First-principles data

tetragonal CaCu2SiTe4 (#121) / PBEsol / mean electron mass: 0.52 electron masses
WGeSi (C2/m) / r2SCAN / electron-phonon coupling constant λ: 0.107 / electrons' mean free path at 300 K: 31.55 nm
2H-AgAlO2, biaxial ε_∥ = +0.75%, (11-20) plane / AM05 / calculated smallest direct gap: 2.372 eV
tetragonal YVO4 (#141) / DSH / calculated band gap: 5.86 eV [experiment: band gap 3.8 eV]
monoclinic In2GaP2Sb (#8) / PET-OMat-S (machine-learned potential) / shear modulus (Hill average): 28.48 GPa / Young's modulus (Hill average): 72.38 GPa / Poisson's ratio (Hill average): 0.271 / Vickers hardness (empirical estimate): 4.301 GPa / longitudinal speed of sound in a polycrystal: 4.305 km/s / transverse speed of sound in a polycrystal: 2.414 km/s
tetragonal Hf3RuZn2 (#123) / r2SCAN / density of states within about 0.2 eV of the Fermi level: 0.289 states/eV per atom / Drude plasma energy (mean over directions): 2.180 eV / Drude plasma energy (in the basal plane): 1.995 eV / Drude plasma energy (along c): 2.510 eV / resistivity times mean free path, ρλ (mean over directions): 44.01 10⁻¹⁶ Ω m² / resistivity times mean free path, ρλ (in the basal plane): 54.40 10⁻¹⁶ Ω m²
triclinic BeCd3HgTe5 (#1) / r2SCAN / volume: 32.3 Å³ per atom
hexagonal MoN2 (#194), +1.6% uniaxial strain parallel to [1-100] / r2SCAN / calculated band gap: 1.15 eV
rhombohedral YZrPSe (#160) / PBEsol / energy of formation: -1.62 eV per atom
MgGeAs2 (I-42d) / LDA / calculated band gap: 0.72 eV
monoclinic Ta2Se3 (#11), biaxial ε_∥ = -1%, (010) plane / r2SCAN / longest distance from Se to its first shell of neighbours: 3.015 Å / strain normal to the (010) plane: 0.734 %
MgTiPd2 (Fm-3m) / SevenNet-0 (machine-learned potential) / energy of formation: -0.65 eV per atom
La3InS (Pm-3m) / HSE06 / bulk modulus: 56 GPa
monoclinic LuScIn4S8 (#12), biaxial ε_∥ = -1%, (010) plane / optB88-vdW / density of states within about 0.4 eV of the Fermi level: 0.389 states/eV per atom
trigonal SrZrAu2Zn2 (#164) / PET-OMAD-S (machine-learned potential) / shear modulus (Hill average): 31.96 GPa / Young's modulus (Hill average): 83.89 GPa / elastic constant C11: 162.1 GPa / elastic constant C12: 76.57 GPa / elastic constant C13: 35.00 GPa / elastic constant C33: 94.78 GPa
trigonal Sr2PbSe3 (#164) / LDA / energy of formation: -1.57 eV per atom